Calculations on CoIn₂(010) surface (Fddd, orthorhombic) (slab thickness = 9.4 Å) with GGA-PBEsol yield a surface energy of 1.06 J/m². With HSE, we obtain for NbInS₂(112̄0) surface (P6̄m2, hexagonal) (slab thickness = 6.6 Å) (remark: doubtful: it includes the strain energy of another functional's geometry) a surface energy of 1.07 J/m². With GGA-PBEsol, we obtain for YHfCu₄(101) surface (P4/mmm, tetragonal) (slab thickness = 9.3 Å) a surface energy of 1.91 J/m². Calculations on ordered AgIn₀.₅Ga₀.₅Te₂(100) surface (I4̄2m, tetragonal) (slab thickness = 15.7 Å) with r²SCAN+D3(BJ)-ATM (remark: doubtful: it includes the strain energy of another functional's geometry) yield a surface energy of 0.59 J/m². With r²SCAN, we obtain for Ca₂Ni₂Ga₃(001) surface (C2/m, monoclinic) (slab thickness = 12.3 Å) a surface energy of 1.13 J/m². With r²SCAN, we obtain for Fe₅O₈(100) surface (C2/m, monoclinic) (slab thickness = 14.3 Å) a surface energy of 1.14 J/m². Calculations on the (110) surface of MgIr4 (I4/m) (12.9 Å film) with LDA (remark: doubtful: it includes the strain energy of another functional's geometry) yield a surface energy of 3.98 J/m². With GGA-PBEsol, we obtain for FeCo₈(100) surface (I4/mmm, tetragonal) (slab thickness = 7.4 Å) a surface energy of 2.95 J/m². With HSE, we obtain for NbW₄Mo₂(010) surface (Fmm2, orthorhombic) (slab thickness = 8.9 Å) (remark: doubtful: it includes the strain energy of another functional's geometry) a surface energy of 3.46 J/m². With vdW-DF-C09, we obtain for Ir₂RhCo₃(112̄0) surface (P3m1, trigonal) (slab thickness = 5.3 Å) (remark: doubtful: it includes the strain energy of another functional's geometry) a surface energy of 3.34 J/m². With r²SCAN+D3(BJ), we obtain for CuSbS(010) surface (Pnma, orthorhombic) (slab thickness = 7.9 Å) a surface energy of 0.57 J/m². Calculations on La₂NiCuGe₂(112̄0) surface (P6̄m2, hexagonal) (slab thickness = 8.3 Å) with r²SCAN+rVV10 yield a surface energy of 1.53 J/m². With OFR2, we obtain for IrAuSn₄(101) surface (P4/mmm, tetragonal) (slab thickness = 15.0 Å) (remark: doubtful: it includes the strain energy of another functional's geometry) a surface energy of 0.60 J/m². Calculations on Ga₂BiSbO₈(100) surface (Cmmm, orthorhombic) (slab thickness = 9.7 Å) with SevenNet-0 (machine-learned potential) yield a surface energy of 1.07 J/m². With r²SCAN+D3(BJ), we obtain for TaRh₃(0001) surface (P6₃/mmc, hexagonal) (slab thickness = 13.3 Å) a surface energy of 3.13 J/m². With HSE, we obtain for IrCoPtAl(110) surface (P4mm, tetragonal) (slab thickness = 7.8 Å) (remark: doubtful: it includes the strain energy of another functional's geometry) a surface energy of 2.10 J/m².